DFT results

amorphous In-Zn oxide (In:Zn = 1:3), O atom (of a hydroxyl; neighbours Zn at 2.05 Å (which has 4 O), Zn at 2.09 Å (4 O), Zn at 2.13 Å (5 O); H at 0.968 Å; 0.97 Å from the defect) at interstitial H (charge +1; as a hydroxyl; nearest metals Zn at 2.3 Å, Zn at 2.4 Å, Zn at 2.5 Å, Zn at 2.6 Å and Zn at 2.7 Å) by HSE06 on r2SCAN geometries (remark: such values missed their lab check; a learned potential made the glass) -> C_Q (e²qQ/h) of ¹⁷O -6.20 MHz, η_Q 0.33
interstitial O in amorphous InGaZnO₄ (cooling rate of 270 × 10¹² K/s), at a site where it rests at charge 0 as a peroxide ion, with O bonded to Zn at 2.02 Å, Ga at 2.06 Å, and O bonded to Ga at 1.98 Å, Zn at 2.03 Å, Fermi level at the conduction band minimum, against ½O2 by HISS (remark: a learned potential made the glass; not checked against measurements, and a related check on crystals missed; a single hole may be bound too weakly; one site in one model; includes a lasting rearrangement of the glass) -> E_form, charge state -1 -0.98 eV
amorphous oxide with a metal composition of In:Ga:Zn = 4:2:3, O atom (bonded to 2 In and 2 Ga at 1.92 to 2.18 Å), pristine structure from quench run 1 by LAK on r2SCAN geometries (remark: such values missed their lab check; a learned potential made the glass) -> C_Q (e²qQ/h) of ¹⁷O 2.69 MHz
Ge(SiH₃)₂(OH)-H in water, initial state, bond at the dash not yet attacked by B3LYP-D4/C-PCM -> distance between the central Ge and the leaving H 1.542 Å